Calculated properties

With r2SCAN, we obtain for monoclinic Ga2O3 (biaxially strained by -1.5% in the (010) plane) a lattice thermal conductivity at 300 K, averaged over x, y and z of 18.90 W/m-K and a lattice thermal conductivity (κxx + κyy + κzz)/3 at 300 K with one isotope per element of 19.11 W/m-K. In the lab, unstrained Ga2O3 (β, C2/m) shows a thermal conductivity of 0.2 W/(cm K).

With MACE-MPA-0 (machine-learned potential), we obtain for Ag2HgSnS4 (I-42m) ([001] axis strained uniaxially by +1%) an average volume per atom of 25.5 A^3/atom.